DFT results

1. Al2Pt3Zr (P63/mmc), substitutional nickel impurity at the aluminum site (Ni_Al), on 1 of 12 sublattice sites: GGA-PBEsol D(E) averaged from about 0.4 eV below to about 0.4 eV above E_F 0.420 states/eV per atom
2. Na2PbMnBr6 (R3), neutral Br vacancy (site 1 of 2), 30-atom cell: GGA-PBEsol theoretical width of the largest electronic gap close to E_F 1.376 eV, theoretical electronic gap between occupied and empty levels 0.137 eV
3. BaAl2Te4 (P4/nbm), (101) surface, 13.1 Å film: MACE-MPA-0 (machine-learned potential) surface energy 0.39 J m⁻²
4. CuPd6Fe2 (Fmmm): HSE D(E) averaged from about 0.2 eV below to about 0.2 eV above E_F 0.325 states/eV per atom, spin polarization P close to the Fermi level -39.46 %, largest single-site spin moment (m_max) 3.760 Bohr magnetons
5. AgPt12Mg3 (P4/mmm), neutral platinum vacancy (V_Pt) (site 2 of 5), cell size N_atoms = 32: HSE D(E) averaged from about 0.4 eV below to about 0.4 eV above E_F 0.596 states/eV per atom
6. Zr3GeO8 (I-42m), substitutional hafnium impurity at the zirconium site (Hf_Zr) (8-fold site), on 1 of 6 sublattice sites: r²SCAN cell parameter a 5.012 angstrom, c lattice constant 10.46 angstrom, avg. dopant–NN distance (8 neighbors) 2.188 angstrom, relative change in volume per atom -0.570 %
7. CuGd, (110)-cut slab, around 12 angstroms thick, outermost copper swapped out for magnesium: HSE E_vac − E_F 3.86 eV
8. ZnAu7Sr2 (P-4m2), neutral strontium vacancy (V_Sr), cell size N_atoms = 30: HSE D(E) averaged from about 0.4 eV below to about 0.4 eV above E_F 0.313 states/eV per atom
9. ordered SnTe0.75Se0.25 (Pm-3m): LAK (remark: doubtful: it includes the strain energy of another functional's geometry) alloy formation enthalpy from the Fm-3m parent compounds SnTe and SnSe 19.76 meV per atom
10. Cd2HgSeTe2 (Cm), (010) surface, 6.8 Å film: GGA-PBEsol ionization potential 5.22 eV
11. Nb3ZrN4 (P-6m2), neutral niobium vacancy (V_Nb) (site 1 of 2), supercell size: 32 atoms, reference: pure elements: PET-OMAD-S (machine-learned potential) E_f 2.76 eV
12. YB6 (Pm-3m): SCAN+rVV10 theoretical energy gap 0.00 eV